Computed values

3C-SiC, iridium at the carbon position (Ir_C), defects of charge +1 at 1 × 10²⁰ cm⁻³, no scattering by free electrons or holes / HSE06 (partly with r2SCAN force constants) + T-matrix and Boltzmann transport (remark: the same calculation in r2SCAN missed its lab check on dopants that give free carriers; the defect's scattering is probably a little low; from a small supercell, whose images affect the defect strongly) / LTC at 300 K with the defect modelled solely by changes in interatomic force constants 302 W m⁻¹ K⁻¹
bare, distorted (100) surface of cubic TaN, Mo atom (bonded to 6 F, and to N of the surface) of intact adsorbed MoF6, coverage 0.65 × 10¹⁴ cm⁻² / r2SCAN ΔSCF on r2SCAN+rVV10 geometries (remark: its lab check passed, but had no case like this; the thin slab distorts; the surface is metastable, as it has a lower form; the slab is probably too thin, so it may be 0.4 eV off; its calibration, in a metal, may not carry over; at best metastable, as a reacted form is lower; less sure for a transition metal in a compound) / Mo 3d5/2 binding energy (referenced to the Fermi level, calibrated to one measured line) 230.09 eV
reaction Ir(cod)* → Ir* + cod* on Ir(211), cod: 1,5-cyclooctadiene / rev-vdW-DF2 (remark: this method puts whole depositions too far uphill) / ΔE_rxn (species adsorbed separately) 0.15 eV
wet chemical oxidation of the Si-Si bond of Si(SiH3)F2-SiH3 (Si cluster model) with aqueous HOCl, stepwise oxidative pathway, 1 M etchant, 3 added explicit waters / ωB97M-V/SMD//B3LYP-D4 (remark: this method missed its lab check) / electronic complexation energy (reactant complex minus separated reactants) -33.8 kJ mol⁻¹ / relative electronic energy of TS1 (Si–O formation and H transfer, separated reactants set to zero) -16.4 kJ mol⁻¹ / adduct-intermediate electronic energy measured from the reactants at infinite separation -25.2 kJ mol⁻¹ / electronic energy of the second transition state relative to the separated reactants (Si-O forms, Si-Si breaks and O-Cl breaks) 5.1 kJ/mol / product complex (PC) electronic energy relative to infinitely separated reactants -531.2 kJ mol⁻¹
substitutional Cl on the Al site at the metastable variant of the Σ5 (310)[001] symmetric tilt grain boundary in θ-CuAl2, solute coverage of one atom per 0.91 nm² / r2SCAN (remark: not checked against measurements; a lower structure may exist) / Rice-Wang embrittlement energy per solute atom, signed negative for embrittlers and positive for cohesion enhancers, solute not redistributed after cleavage -1.14 eV / change in the Griffith work of interfacial separation due to the solute (solute left at the site where cleavage finds it) -0.20 J/m^2 / FS segregation energy of the solute from a substitutional site in bulk CuAl2, solute remaining at the site exposed by cleavage (negative = bound) -3.02 eV
low-density amorphous InGaZnO4 (5.53 g/cm³), O atom (neighbours Ga at 2.00 Å (which has 5 O), In at 2.11 Å (4 O), Zn at 2.14 Å (4 O), In at 2.26 Å (5 O); 2.76 Å from the defect) at an O vacancy (charge +2; the missing O was bonded to 2 In, 1 Ga and 1 Zn; nearest metals Ga at 2.0 Å, Zn at 2.0 Å, In at 2.2 Å, In at 2.7 Å and In at 2.8 Å) / LAK ΔSCF on r2SCAN geometries (remark: not checked against measurements; a learned potential made the glass; without the cell's charged background, about 0.2 eV higher per unit of positive charge) / O 1s BE shift vs. mean O BE of the defect-free film 0.40 eV
La in place of Hf paired with a vacancy of O at the 180° domain wall on (010) in polar orthorhombic (Pca21) Hf0.5Zr0.5O2, with the tetragonal pattern reversed and the polar layers in register, which is locally Pbca, cations ordered in planes that alternate along c, charge +1, defect at (0, 0, 0) and (0.25, -0.25, -0.25) of the non-polar parent's cell, 3-fold O site, one defect per 53 Å² of wall, wall moving with oxygen crossing the cation plane / PBEsol on r2SCAN+rVV10 geometries (remark: not checked against measurements; the defect partly reverses its neighbours; the defect changes its form as the wall passes; a layer can be half reversed, so the wall's places are only nominal; a lower path may be missing; a lower form on the path isn't counted; a well on the path isn't counted; an upper bound; uncorrected for its images' field, which can attract the wall) / activation energy for the domain wall to step through the defect (easier direction) 1.234 eV / barrier to the wall stepping through the defect in the less favorable direction 1.451 eV
clean (100) surface of MgO, Cl atom (bonded to Zr, and to Mg of the surface; one of 4 alike) of intact adsorbed ZrCl4, coverage 0.71 × 10¹⁴ cm⁻² / PBEsol ΔSCF on r2SCAN+rVV10 geometries (remark: its lab check passed, but had no case like this; a bond of the surface opens) / E_B(Cl 2p3/2) (adsorbate-free surface E_vac = 0, calibrated to one experimental line) 203.45 eV
SiMe3Cl adsorbed on aminated monoclinic HfO2(001), with 3.8 bridging NH2 and 3.8 bridging OH per nm², coverage 0.95 per nm², intact / r2SCAN+rVV10 (remark: the surface is metastable, as it has a lower form; at best metastable, as a reacted form is lower in r2SCAN+rVV10) / net Bader charge of the adsorbate -0.01 e / change in vacuum level on adsorption -0.43 eV
gaseous SnH(NH2)2, name: diamidohydridotin / binary-encounter-Bethe (BEB) theory on Hartree-Fock orbitals with an ωB97M-V threshold (remark: not checked against measurements) / peak value of the total electron ionisation cross-section Q_ion 9.56 Å² / position of the maximum in the electron ionisation cross-section 68 eV
interstitial Na atom in the vicinity of the SiO2/Si3N4 interface, 2.9 Å into the amorphous SiO2 from interface 2, bonded to 6 O at charge +1 / HSE06 (remark: one site in one model; shallow levels aren't counted) / Fermi-level-independent charge state in the band gap of amorphous Si3N4 1 e
amorphous SiO2 with 4.1 OH per nm², tricarbonyl(cycloheptatriene)molybdenum adsorbed on a full inhibitor layer of butylphosphonic acid (bound by BuPO3H2 + OH* → PC4H10O3* + H2O; 3.4 per nm²), less one molecule per cell,, 1.45 nm² cell, gas at 10 Pa / transition-state theory on ωB97M-V//r2SCAN+rVV10 (remark: not checked against measurements; one patch of a glass that a learned potential made; the slab has a lower form; with estimated vibrations) / log10 of the equilibrium fractional coverage by the intact molecule at 250 °C, ignoring reactions -7.4
the reaction SiH2I2* → SiHI2* + H* on Si-terminated NbSi2(10-12) / r2SCAN+rVV10//rev-vdW-DF2 (remark: the same calculation in rev-vdW-DF2 missed its lab check; an adsorbate has partly split; it probably has a faster way to split; no saddle, as the path falls straight to the products; further bonds break past the saddle) / activation energy along the proposed path, from the adsorbed reactant 0.21 eV
bare Rh(111), surface Rh atom (bonded to 9 Rh, and to N of the adsorbate; 0.2 Å above the adsorbate-free surface's top heavy atom) beside intact adsorbed N2, coverage 1.01 per nm² / PBEsol ΔSCF on r2SCAN+rVV10 geometries / Rh 3d5/2 binding energy (referenced to the Fermi level, calibrated to one measured line) 307.35 eV / Rh 3d5/2 CLS relative to the substrate component 0.13 eV
cubic ZrN in Fm-3m, cubic, freestanding 0.23-nm-thick (100)-oriented thin film, 1 ML, T = 300 K, I ∥ [001] / PBEsol + non-self-consistent spin-orbit coupling on rescaled r2SCAN geometries (remark: not checked against measurements; a slightly lower magnetic state may exist) / ballistic electrical conductance per unit transverse length 4.53 G₀/nm / ballistic Landauer conductance per cross-sectional area G/A 1.54 ×10¹⁵ S/m² / specific ballistic conductance (G/A) divided by its bulk value 1.46 / σ/σ_bulk (same constant τ) 0.774
monoclinic ZrO2, space group P21/c, doped with aluminum (6.25% of cation sites) and containing 1.56% compensating oxygen vacancies, in-plane cell vectors of the polar phase's (001) plane scaled by +3% biaxial strain, own orientation of lowest energy, one special quasi-random Zr30Al2O63 cell / r2SCAN+rVV10 / volume per cation 35.39 Å^3 / mean in-plane stress (tensile positive) 4.1 GPa
amorphous In-Ga-Zn oxide (In:Ga:Zn = 1:4:1), In atom (with a share of the trapped electrons; neighbours O at 2.11, 2.22, 2.22, 2.37 and 2.39 Å; nearest metal Ga at 2.77 Å; 1.86 Å from the defect) at an O vacancy holding one H (charge -1; as H on metal; the missing O was bonded to 1 In and 2 Ga; nearest metals Ga at 1.4 Å, In at 1.9 Å, Ga at 2.1 Å, In at 3.4 Å and Ga at 3.5 Å) / r2SCAN (remark: such values missed their lab check, which had only other elements; a learned potential made the glass; metals trap two of the electrons, and in HSE06 such forms are almost never as stable as charge +1) / C_Q(¹¹⁵In) -263 MHz / asymmetry η_Q of the quadrupole coupling tensor 0.75
an O vacancy with added 2 H near the interface of amorphous Al2O3 on amorphous InGa3Zn2O8, 0.7 Å into the amorphous Al2O3 from interface 1 / HSE06 (remark: one site in one model; a lower structure may be missing; the passivant doesn't stay bonded at the defect; includes a wider rearrangement of the stack; an unsure charge correction; not checked against measurements) / DFT reaction energy of passivation against H2 molecules, E_F at mid-gap in amorphous InGa3Zn2O8 (negative values exothermic) -3.83 eV
gas-phase reaction GeH2(NCMe) → GeH2 + MeCN, NCMe: acetonitrile / a collision-limit estimate on CCSD(T)//PBE0-D3(BJ) (remark: not checked against measurements) / log10 of the upper limit to the high-pressure-limit rate constant (s⁻¹) at 200 °C 9.3 / log10 of the upper limit to the high-pressure-limit rate constant (s⁻¹) at 300 °C 10.5 / log10 of the upper limit to the high-pressure-limit rate constant (s⁻¹) at 400 °C 11.3
amorphous Si3N4 with surface densities of 4.3 NH2 and 4.3 NH per nm², reaction [C5H7O2]* + Ru(EtCp)(NC4H4) → EtCp* + [C5H7O2]Ru(NC4H4) (Ru(EtCp)(NC4H4) = (ethylcyclopentadienyl)(pyrrolyl)ruthenium) at a full inhibitor layer of acetylacetone (enol) (bound by Hacac + NH2* → C5H7O2* + NH3; 3.4 per nm²), 1.16 nm² surface unit cell / rev-vdW-DF2//r2SCAN+rVV10 (remark: not checked against measurements; from a constrained structure, not a true saddle; its edge-sharing tetrahedra may be unusually reactive; one patch of a glass that a learned potential made; the slab has a lower form) / apparent activation energy relative to the separated reactants 6.63 eV / energy barrier with respect to the adsorbed state 7.27 eV
wurtzite-phase AlN(0001) layer between two palladium (110) contacts held at the same potential, single-domain film of 8 cation layers, abrupt interfaces, fcc-Pd coherently strained to the film / r2SCAN+rVV10 (remark: the same calculation in HSE06 missed its lab check) / electron barrier height for polarization directed away from the interface 3.81 eV / φ_Bn at the interface where P points from the film into the electrode 2.95 eV / hole barrier height for polarization directed away from the interface 1.09 eV / E_F − E_V at the interface that the polarisation points towards 1.95 eV
the gas-phase dissociation MeSO3H → CH2SO2OH + H, parent molecule: methanesulfonic acid / B2GP-PLYP-D3(BJ)//ωB97X-D3(BJ) (remark: not checked against measurements) / ΔE_diss(0 K) 4.37 eV
amorphous 4:1:1 indium-gallium-zinc oxide, O atom (bonded to 4 In; 3.07 Å from the defect) at an O vacancy holding one H (charge -1; as H on metal; the missing O was bonded to 1 In and 2 Ga; nearest metals Zn at 1.7 Å, In at 1.8 Å, In at 2.3 Å, In at 2.4 Å and Ga at 3.5 Å) / HSE06 on r2SCAN geometries (remark: such values missed their lab check; a learned potential made the glass; metals trap two of the electrons, and in HSE06 such forms are almost never as stable as charge +1) / ¹⁷O quadrupolar coupling constant C_Q -2.03 MHz
gas-phase reaction Fe(iPr-amd)2 + NH3 → Fe(NH2)(iPr-amd) + HiPr-amd, iPr-amd: N,N'-diisopropylacetamidinato / transition-state theory on PBE0-D3(BJ) (remark: not checked against measurements; the saddle lies below the separated products; the reactants first form a complex; the barrier from the reactants' complex may be much higher) / log10 k_eff (s⁻¹) per molecule at 100 Pa co-reactant pressure and 200 °C 1.1 / log10 k_eff (s⁻¹) per molecule at 100 Pa co-reactant pressure and 300 °C 2.8 / log10 k_eff (s⁻¹) per molecule at 100 Pa co-reactant pressure and 400 °C 3.4
first reaction intermediate formed when the OH⁻ ion cleaves the Si-Ge bond of Si(GeH3)2(OH)-GeH3 (a model cluster for SiGe) in aqueous solution, 3 further explicit waters, etchant at 1 mol/L, associative path; at this point: adduct / B3LYP-D4/C-PCM / Si-Ge bond distance (bond to the leaving group) 2.588 Å
BaPt2Ga2 in P21/c, r2SCAN structure, axes b < c < a / r2SCAN with spin–orbit coupling / product of bulk resistivity and electron mean free path ρ_0λ (constant λ, conductivity averaged over directions) 36.5 ×10⁻¹⁶ Ω m²
gas-phase reaction Sn(OH)3 → Sn(OH)2 + OH / r2SCAN-D4//PBE0-D3(BJ) (remark: not checked against measurements) / bond dissociation enthalpy, ΔH_298 186.3 kJ mol⁻¹
wurtzite-structure Al0.75Sc0.25N with 4.17% of its cation sites occupied by La, fully relaxed, single Al34Sc12La2N48 SQS / r2SCAN+rVV10 (remark: not checked against measurements) / unit-cell dimension a 3.252 Å / unit-cell parameter c 5.063 Å
the gas-phase ion-pair formation e⁻ + C6H5I → Ph⁺ + I⁻ + e⁻, parent molecule: iodobenzene / CCSD(T)//ωB97X-D3(BJ) (remark: not checked against measurements) / thermodynamic energy threshold E_thr at 0 K 8.14 eV
uncovered Ru(0001) compared with a SiOCH surrogate, methylated amorphous SiO2 carrying 2.8 Si-bound CH3 and 1.4 OH per nm², initial uptake of (2,4-dimethylpentadienyl)(ethylcyclopentadienyl)ruthenium after the inhibitor trimethoxy(propyl)silane (100 Pa; a layer with a one-molecule gap in each cell wherever it stays), precursor partial pressure 10 Pa / transition-state theory on rev-vdW-DF2//r2SCAN+rVV10 (no better than guessing on published processes) (remark: this method missed its lab check on sticking probabilities; first steps on ideal surfaces, not a film's selectivity; one patch of a glass that a learned potential made; the limits are for a further step that takes 1 s or no time; the slab may have a lower form; this approach missed its lab check on selectivity; uptake on SiOCH may be too low) / lower limit of the common logarithm of the Ru(0001)-to-SiOCH uptake-rate ratio at 150 °C 11.8 / upper limit of the common logarithm of the uptake rate on Ru(0001) divided by that on SiOCH, 150 °C 13.3
bare W(110), reaction Hf(NMe2)4 → Hf(NMe2)3* + NMe2* (Hf(NMe2)4 = tetrakis(dimethylamido)hafnium) at a full inhibitor layer of 1,3-dimethylimidazol-2-ylidene (bound by IMe → C5H7N2* + ½ H2; 3.4 per nm²), 1.48 nm² cell, gas at 10 Pa / transition-state theory on r2SCAN+rVV10 (remark: not checked against measurements; the product can fall back, so it assumes a further step that takes 1 s; with estimated vibrations) / lg(r_net / s⁻¹) per site, competing pathways excluded, T = 150 °C -38.3 / lg(r_net / s⁻¹) per site, competing pathways excluded, T = 250 °C -34.8 / lg(r_net / s⁻¹) per site, competing pathways excluded, T = 350 °C -32.3
the gas-phase ion-pair formation e⁻ + LiI → Li⁺ + I⁻ + e⁻ / PBE0-D3(BJ)//ωB97X-D3(BJ) (remark: not checked against measurements) / thermodynamic energy threshold E_thr at 0 K 6.00 eV